Within LDA, the (010) surface of orthorhombic AgAu2CuSn2 (space group Cmme) (film thickness 13.3 Å) is found to have a vacuum work function of 4.66 eV. Within PBEsol, W substituting for Zr in HfZrN2 (space group P-6m2) (1 in 9) is found to have a near-Fermi-level density of states (DOS, window half-width ≈ 0.4 eV) of 0.267 states/eV per atom. Within r2SCAN, a film with its surfaces parallel to the (001) planes of Fe5GeNi6 (roughly 10 angstroms thick, using the ordered phase's crystallographic axes) is found to have a magnetic moment per atom of 1.53 μB/atom. Within TM, Ti_Zr (next to 12 Al, 3 Y and 1 Zr) in trigonal Al8YZr3 (space group P3m1) (dopant: Ti, 11.1%) is found to have a near-Fermi-level density of states (DOS, window half-width ≈ 0.4 eV) of 0.433 states/eV per atom. Within r2SCAN, neutral v_Zr in cubic OY3Zr (space group Pm-3m) (40-atom cell, μi = μi(pure element)) is found to have an E_form of 0.77 eV. Neutral v_In in orthorhombic In2STe2 (space group Fdd2) (30-atom supercell) was studied in DSH, where its calculated largest spacing between adjacent energy levels near the Fermi level equals 1.872 eV, its calculated HOMO-LUMO energy gap ΔEHL equals 1.872 eV, its net μ_spin per cell equals 1 μ_B and its highest spin moment of any atom equals 0.394 μ_B. Within LDA, the (001) surface of tetragonal CdGeS4Tl2 (space group I-42m) (film thickness 6.5 Å) is found to have an E_vac − E_CBM of 5.56 eV. Within PBEsol, the (110) surface of Cd2ZnSe3 (space group Cmc21) (8.2 Å film) is found to have an E_vac − E_CBM of 4.14 eV.